Calculated properties

r2SCAN+rVV10 with HSE06 band edges gives orthorhombic SnS(100) on cubic SiGe(110) (remark: this method missed its lab check) a conduction band step from SiGe to SnS of -0.33 eV.
r2SCAN+rVV10 with HSE06 band edges predicts that tetragonal BiOF(001) on half-Heusler TaRuSb(110) (remark: this method missed its lab check) has a conduction band step from TaRuSb to BiOF of -0.86 eV.
r2SCAN+rVV10 with HSE06 band edges predicts that wurtz-stannite Cu$_2$ZnSiS$_4$(010) on monoclinic Bi$_2$Se$_3$O$_{10}$(110) (remark: this method missed its lab check) has a conduction band step from Bi$_2$Se$_3$O$_{10}$ to Cu$_2$ZnSiS$_4$ of 1.23 eV.
r2SCAN+rVV10 with HSE06 band edges gives orthorhombic Sn$_2$S$_3$(101) on tetragonal Bi$_2$O$_2$Se(103) (remark: this method missed its lab check) a conduction band step from Bi$_2$O$_2$Se to Sn$_2$S$_3$ of 1.04 eV.
r2SCAN+rVV10 with HSE06 band edges gives trigonal CaMg$_2$Bi$_2$(0001) on rhombohedral CuAlO$_2$(01$\bar{1}$2) (remark: this method missed its lab check) a conduction band step from CuAlO$_2$ to CaMg$_2$Bi$_2$ of -0.14 eV.
r2SCAN+rVV10 with HSE06 band edges gives monoclinic Bi$_2$In$_4$S$_9$(001) on rhombohedral BiAlO$_3$(11$\bar{2}$0) a conduction band step from BiAlO$_3$ to Bi$_2$In$_4$S$_9$ of -0.54 eV.
r2SCAN+rVV10 with HSE06 band edges predicts that tetragonal ZnSnP$_2$(100) on tetragonal Pb$_2$ZrTiO$_6$(110) [perovskite (100)] (remark: this method missed its lab check) has a conduction band step from Pb$_2$ZrTiO$_6$ to ZnSnP$_2$ of -1.54 eV.
r2SCAN+rVV10 with HSE06 band edges predicts that Ia-3 Lu2O3(110) on Fm-3m PbS(110) (remark: this method missed its lab check) has a conduction band step from PbS to Lu$_2$O$_3$ of 2.93 eV.
r2SCAN+rVV10 with HSE06 band edges gives cubic SrN$_2$O$_6$(111) on rhombohedral Sb$_2$TeSe$_2$(0001) (remark: this method missed its lab check) a conduction band step from Sb$_2$TeSe$_2$ to SrN$_2$O$_6$ of 1.00 eV.
r2SCAN+rVV10 with HSE06 band edges predicts that orthorhombic LaYO$_3$(100) on orthorhombic BiInO$_3$(010) has a conduction band step from BiInO$_3$ to LaYO$_3$ of 2.09 eV.
r2SCAN+rVV10 with HSE06 band edges gives cubic PbSe(110) on cubic SiGe(110) (remark: this method missed its lab check) a conduction band step from SiGe to PbSe of -1.09 eV.
r2SCAN+rVV10 with HSE06 band edges predicts that rhombohedral GeSb$_2$Te$_4$(0001) on hexagonal WS$_2$(0001) (remark: this method missed its lab check) has a conduction band step from WS$_2$ to GeSb$_2$Te$_4$ of -0.52 eV.